harmonic transition-state theory on rev-vdW-DF2 run on MoOF4(ads) → MoOF3(ads) + F(ads) on Mo(110) at a F precoverage of 10.7 nm⁻², 1.12 nm² cell (remark: this method missed its lab check on clean surfaces' barriers; the layer has a lower arrangement that the search missed; the layer rearranges into a higher form than its reference, and a lower one may exist; may be too fast, as any rise to the separated fragments isn't counted) finished: base-10 logarithm of the reaction probability per incident gas molecule at 300 °C, if not blocked by the layer = 0.0
harmonic transition-state theory on RPBE//rev-vdW-DF2 run on reaction Ir(C2H4)2(acac)* → Ir(CH3C(O)CC(CH3)O)(C2H4)2* + H* on Ir(211) precovered with 5.5 H per nm², 1.82 nm² cell, acac: acetylacetonate (remark: may be too fast, as any rise to the separated fragments isn't counted) finished: base-10 logarithm of the reaction probability per incident gas molecule at 300 °C, if not blocked by the layer = -19.4
harmonic transition-state theory on r²SCAN+rVV10//rev-vdW-DF2 run on reaction Ru(C6H6)(tmm)* → Ru(CH2C(CH)CH2)(C6H6)* + H* on Ru(0001) precovered with 10.1 H per nm², 1.59 nm² cell, tmm: trimethylenemethane (remark: the same calculation in rev-vdW-DF2 missed its lab check on clean surfaces' barriers; the search may have missed a lower arrangement of the layer; any barrier to entering the layer is left out; may be too fast, as any rise to the separated fragments isn't counted) finished: base-10 logarithm of the reaction probability per incident gas molecule at 300 °C, if not blocked by the layer = 0.0
harmonic transition-state theory on rev-vdW-DF2 run on Si2Cl6* → SiCl2SiCl3* + Cl* step on Si-terminated NbSi2(10-12) at a CH3O precoverage of 3.9 nm⁻², 1.53 nm² cell (remark: this method missed its lab check on clean surfaces' barriers; the layer rearranges into a higher form than its reference, and a lower one may exist; any barrier to entering the layer is left out; may be too fast, as any rise to the separated fragments isn't counted) finished: base-10 logarithm of the reaction probability per incident gas molecule at 300 °C, if not blocked by the layer = -3.4
harmonic transition-state theory on r²SCAN+rVV10//rev-vdW-DF2 run on SiH3N(CH3)2* ⟶ SiH2N(CH3)2* + H* on a 10.1 nm⁻² F-precovered, Si-terminated RhSi(011) surface (MnP type, b < a < c), 1.58 nm² cell (remark: the same calculation in rev-vdW-DF2 missed its lab check on clean surfaces' barriers; the layer has a lower arrangement that the search missed; the surface itself rearranges; counts from the reactant's rearranged layer; may include a further rebuilding of the surface; any barrier to entering the layer is left out; may be too fast, as any rise to the separated fragments isn't counted) finished: base-10 logarithm of the reaction probability per incident gas molecule at 300 °C, if not blocked by the layer = 0.0
harmonic transition-state theory on RPBE//rev-vdW-DF2 run on SiH4* → SiH3* + H* on Rh(111) precovered with 11.9 F/nm², 1.01 nm² cell finished: base-10 logarithm of the reaction probability per incident gas molecule at 300 °C, if not blocked by the layer = -12.8
harmonic transition-state theory on optB88-vdW//rev-vdW-DF2 run on H elimination from adsorbed Si3H8 to adsorbed SiH3SiHSiH3 on Si-terminated IrSi(011) (lattice axes b < a < c) carrying 8.9 Cl/nm², 1.57 nm² cell (remark: the same calculation in rev-vdW-DF2 missed its lab check on clean surfaces' barriers; any barrier to entering the layer is left out) finished: base-10 logarithm of the reaction probability per incident gas molecule at 300 °C, if not blocked by the layer = -8.4
harmonic transition-state theory on RPBE//rev-vdW-DF2 run on H transfer to the surface (SiH2I2* → SiHI2* + H*) on the Si-terminated TaSi2(10-12) slab with a preadsorbed Br layer of 7.9 atoms nm⁻², 1.53 nm² cell (remark: the layer has a lower arrangement that the search missed; the surface itself rearranges; the layer rearranges into a higher form than its reference, and a lower one may exist; may include a further rebuilding of the surface; the barrier may be far too high, as the top wasn't joined to the reactant; no saddle, as the path falls straight to the products) finished: base-10 logarithm of the reaction probability per incident gas molecule at 300 °C, if not blocked by the layer = -36.6
harmonic transition-state theory on RPBE//rev-vdW-DF2 run on reaction Si2Cl6* → 2 SiCl3* on Ni/Si-terminated NiSi(111) precovered with 1.9 acac per nm², 1.54 nm² cell, acac: acetylacetonate (remark: DFT didn't follow the whole path; may be too fast, as any rise to the separated fragments isn't counted; further bonds break past the saddle) finished: base-10 logarithm of the reaction probability per incident gas molecule at 300 °C, if not blocked by the layer = -33.2
harmonic transition-state theory on RPBE//rev-vdW-DF2 run on reaction SiH3N(CH3)2* → N(CH3)2* + SiH3* on Ru/Si-terminated CsCl-type RuSi(110) precovered with 4.1 N(CH3)2 per nm², 0.97 nm² cell (remark: the saddle has no imaginary mode on a rigid slab; the surface itself rearranges; the layer rearranges into a higher form than its reference, and a lower one may exist; may be too fast, as any rise to the separated fragments isn't counted; further bonds break past the saddle) finished: base-10 logarithm of the reaction probability per incident gas molecule at 300 °C, if not blocked by the layer = -33.2
harmonic transition-state theory on optB88-vdW//rev-vdW-DF2 run on reaction Al(CH3CH(CH2)CH3)3* → Al(CH3CH(CH2)CH3)2* + CH3CH(CH2)CH3* on Al-terminated RuAl(100) precovered with 1.2 dmbd per nm², 1.61 nm² cell, dmbd: 2,3-dimethylbutadiene (remark: the same calculation in rev-vdW-DF2 missed its lab check on clean surfaces' barriers; any barrier to entering the layer is left out; may be too fast, as any rise to the separated fragments isn't counted) finished: base-10 logarithm of the reaction probability per incident gas molecule at 300 °C, if not blocked by the layer = -6.9
harmonic transition-state theory on optB88-vdW//rev-vdW-DF2 run on dissociation of adsorbed SiHCl3 into adsorbed SiHCl2 and Cl on O-covered, Si-terminated tetragonal MoSi2(112) (12.1 O nm⁻²), 1.24 nm² cell (remark: the same calculation in rev-vdW-DF2 missed its lab check on clean surfaces' barriers; the layer has a lower arrangement that the search missed; the surface itself rearranges; may include a further rebuilding of the surface; the barrier may be too low, as DFT didn't follow the whole path) finished: base-10 logarithm of the reaction probability per incident gas molecule at 300 °C, if not blocked by the layer = -8.9
harmonic transition-state theory on RPBE//rev-vdW-DF2 run on reaction Ni(CH2CHCH2)(Cp)* → Ni(CH2CHCH2)* + (Cp)* on Al/Ni-terminated NiAl(110) precovered with 4.3 C2H5 per nm², 0.94 nm² cell (remark: the layer rearranges into a higher form than its reference, and a lower one may exist; a lower path, on which other bonds change too, may exist; a lower path may have been missed; only an estimate, as no saddle converged; may be too fast, as any rise to the separated fragments isn't counted) finished: base-10 logarithm of the reaction probability per incident gas molecule at 300 °C, if not blocked by the layer = -46.9
harmonic transition-state theory on rev-vdW-DF2 run on reaction Ti(N(CH3)2)2Cl2* → Ti(CH3NCH2)(N(CH3)2)Cl2* + H* on Si-terminated C54-TiSi2(111) precovered with 17.6 Ti per nm², 1.36 nm² cell (remark: this method missed its lab check on clean surfaces' barriers; may be too fast, as any rise to the separated fragments isn't counted) finished: log10 of the reactive sticking probability at 300 °C = 0.0
harmonic transition-state theory on rev-vdW-DF2 run on reaction Cu(hfac)2* → Cu(CF3C(O)CC(CF3)O)(hfac)* + H* on Al-terminated θ-CuAl2(001) precovered with 1.6 CH3CH(CH2)CH3 per nm², 1.83 nm² cell, hfac: hexafluoroacetylacetonate (remark: this method missed its lab check on clean surfaces' barriers; the layer has a lower arrangement that the search missed; the surface itself rearranges; the layer rearranges into a lower form than its reference; may be too fast, as any rise to the separated fragments isn't counted) finished: base-10 logarithm of the reaction probability per incident gas molecule at 300 °C, if not blocked by the layer = 0.0